- WMoSe6 in Pmma: MACE-MPA-0+D3(BJ) (machine-learned potential) volume per atom 32.6 Å^3/atom
- HgZnS2 in P3m1, #156, ε_[0001] = -0.8%, uniaxial: PBE a-axis length 4.032 Å, c-axis length 6.633 Å, density ρ 5.869 g/cc, average distance from each atom to its closest neighbor 2.415 Å, shortest Zn–X distance (X in the first shell) 2.342 Å, longest Zn bond length in the first coordination shell 2.428 Å
- Ni9Al3C in P4/mmm, #123: PBE volume per atom 11.1 Å^3/atom
- NbZr3O8 in I4/mmm, #139, at a pressure of 1.5 GPa: PBE electronic density of states near the Fermi level (within about 0.4 eV) 0.337 states/eV per atom
- BaAl2TiO6 in R32, #155: PBEsol calculated Eg^dir 1.643 eV
- In3GaS4, sheet, -1% biaxial strain in its plane: PBE+D3 hole effective mass mh* harmonically averaged over directions 2.716 mₑ
- L12 TiPt3: PBE mean Fermi velocity ⟨vF⟩ 2.714 10⁵ m/s
- L12 SiNi3: SevenNet-l3i5 (machine-learned potential) formation energy -0.45 eV/atom; vs measured: formation enthalpy = -35.5 kcal/mol (β', cubic)